Computed values

ScVB4 (P6/mmm, No. 191)
functional: GGA-PBEsol
bulk modulus B0: 245 GPa

MgSnN2 (R-3m, No. 166)
functional: r2SCAN+rVV10
bulk modulus B0: 181 GPa

pyrochlore Gd2Ru2O7
functional: r2SCAN+U
bulk modulus B0: 205 GPa

BaGa2I6 (R3)
functional: r2SCAN+rVV10
bulk modulus B0: 9 GPa

LaRhGa3 (Cmcm, No. 63)
functional: r²SCAN
bulk modulus B0: 100 GPa

LaYSe3 (Pnma, No. 62)
functional: r²SCAN
bulk modulus B0: 68 GPa

Rb2Pb2Ge2O7 (P-3m1, No. 164)
functional: r2SCAN+rVV10
bulk modulus B0: 45 GPa

Ba4CaPdSi8B4O28 (Fmm2)
functional: r²SCAN
bulk modulus B0: 96 GPa

Sc2Nb3Si3 (Cmcm, No. 63)
functional: r²SCAN
bulk modulus B0: 148 GPa

BaB4Se7 (Pmn2_1, No. 31)
functional: r²SCAN
bulk modulus B0: 56 GPa

V7Mo (R-3m, No. 166)
functional: r²SCAN
bulk modulus B0: 166 GPa

Sc5O2 (C2/c, No. 15)
functional: r²SCAN
bulk modulus B0: 102 GPa